DFT results

| Crystal | System | Method | Remark | Harmonic wavenumber [cm-1] | Harmonic wavenumber with D in place of H [cm-1] |
|---|---|---|---|---|---|
| (101) surface of α-cristobalite SiO2 with 4.9 Q³ silanols/nm² | band of the Si-O stretch of O bonded to Mo and Si (mixed with the Mo-O stretch of O bonded to Mo and Si; one mode per cell) at the reacting site after the step O-MoOCl3* + H2S → O-MoOCl2(SH)* + HCl (earlier: MoOCl4 binds at O-H and loses Cl as HCl), computational cell 1.6 nm² in area | r²SCAN+rVV10 | such values missed their lab check in r2SCAN+rVV10; the product may have lower forms | 977 | 977 |